Computed values

Ba3CaSbTe2Cl in Immm by AM05 (remark: doubtful: the cell and its end members may not have kept one structure) -> energy of mixing from Ba4SbTe2Cl and Ca4SbTe2Cl in the I4/mmm structure 36.42 meV/atom
B5N2SbPAs in Cm by AM05 (remark: doubtful: it includes the strain energy of another functional's geometry) -> energy of mixing from B5N2P2As and B5N2Sb2As in the Cm structure 12.64 meV/atom
CaPdAu in Imma by r2SCAN meta-GGA -> electron-phonon coupling constant λ 0.166, electrons' mean free path at 300 K 18.94 nm
VNb2C2 in R-3m by DFT-LDA (remark: doubtful: it includes the strain energy of another functional's geometry) -> formation energy -0.55 eV/atom
Co2PdSn4 in R-3m, biaxially strained by +1.5% in the (0001) plane by DFT (PBEsol) -> lowest optical phonon at the zone centre (negative if imaginary) 89.85 cm⁻¹
Ir10NiPt in I4/mmm by DFT (PBEsol) -> density of states within about 0.4 eV of the Fermi level 1.079 states/eV per atom, shear modulus (Hill average) 206.0 GPa, Young's modulus (Hill average) 519.1 GPa, highest zone-centre vibration of the computed cell 201.7 cm⁻¹, energy of mixing from Ir5Pt and Ir5Ni in the P4/mmm structure -0.864 meV/atom, Poisson's ratio (Hill average) 0.260
TaTiNi2Ge4 in P4mm, pressurized to 10 GPa by HSE06 hybrid DFT -> lowest optical phonon at the zone centre (negative if imaginary) 119.2 cm⁻¹
CuAuIn in Imma by DFT (PBEsol) -> volume 18.7 Å³/atom
VZnAl2 in I-4m2 by HISS -> bulk modulus 131 GPa
L12 HfPt3 in Pm-3m, -2.25% biaxial strain in (001), no Poisson relaxation by r2SCAN meta-GGA (remark: without LO-TO splitting) -> highest zone-center phonon frequency 188 cm-1
Fe2Rh4SnPb in Cmmm by PET-OMat-S (machine-learned potential) -> transverse speed of sound in a polycrystal 2.228 km/s, elastic Debye temperature 297.7 K
Ti2In in Cmcm by HSEsol -> volume 17.7 Å³/atom
Ti6Zn2Al3In in I4mm by DFT (PBEsol) -> formation energy -0.32 eV/atom
Zr2MoC in P-6m2 by DFT (PBEsol) -> lowest optical phonon at the zone centre (negative if imaginary) -48.39 cm⁻¹
Mo8Pd in I4/mmm by PET-MAD-S 1.6 (machine-learned potential) (remark: without LO-TO splitting) -> highest zone-center phonon frequency 255 cm-1
SiSH2 in Cm by optB88-vdW -> lowest optical phonon at the zone centre (negative if imaginary) 93.44 cm⁻¹
Cd2Mg5Se7 in R3m by r2SCAN meta-GGA -> calculated smallest direct gap 2.168 eV
Ag2Cu3 in C2/m by DFT (PBEsol) -> lattice constant a 4.692 Å, lattice constant b 2.716 Å, lattice constant c 10.83 Å, density 9.877 g/cm³, mean distance to the nearest neighbour 2.572 Å, mean distance from Ag to its 12 nearest neighbours 2.759 Å
PdNi2Ga in P4/mmm, biaxially strained by -1.6% in the (110) plane by MS-PBEl -> calculated band gap 0.00 eV
AgCuGa in P-6m2 by HSE06 hybrid DFT -> elastic constant C13 57.04 GPa, elastic constant C33 140.6 GPa, elastic constant C44 23.18 GPa, Poisson's ratio (Hill average) 0.335, longitudinal speed of sound in a polycrystal 4.033 km/s, transverse speed of sound in a polycrystal 2.008 km/s
Sc2Si in Cmcm by DFT (PBEsol) -> formation energy -0.63 eV/atom
chalcopyrite silver indium selenide, uniaxially strained by -3% along [110] by GAM -> calculated band gap 0.22 eV; vs measured: unstrained AgInSe2 (chalcopyrite, I-42d): band gap 1.24 eV (300 K)
ScGaAl in Pmma by PET-MAD-S 1.6 (machine-learned potential) -> lowest optical phonon at the zone centre (negative if imaginary) 53.38 cm⁻¹
ZrAl2Si in Cmcm by PET-MAD-S 1.6 (machine-learned potential) -> bulk modulus 103 GPa
TaMoRu3Ag3 in P-6m2 by PBEsol+DMFT -> calculated band gap 0.00 eV
Ru5Ga in Cmmm by DFT-LDA -> density of states within about 0.2 eV of the Fermi level 1.216 states/eV per atom
Ba4H4At3I in I4mm by DD-RSH-CAM -> calculated band gap 4.30 eV
LaPdGaSn in R3m by PET-OMAD-S (machine-learned potential) -> lowest optical phonon at the zone centre (negative if imaginary) 76.05 cm⁻¹
SrSnF6 in Fm-3m by r2SCAN meta-GGA -> mean electronic relative permittivity 1.788, long-wavelength refractive index (mean over directions) 1.337, birefringence (extraordinary less ordinary index) 0.000
NaSrSb in F-43m by DFT (PBEsol) -> static dielectric constant 10.3
CsRbZn2P2 in P-3m1 by DFT (PBEsol) (remark: without LO-TO splitting) -> highest zone-center phonon frequency 317 cm-1
PbP in P-3m1 by rVV10 -> volume 26.3 Å³/atom